DFT results

Sc3BeAl3Ge2 [P-62m, hexagonal]
functional: r²SCAN
average volume per atom: 16.9 A^3/atom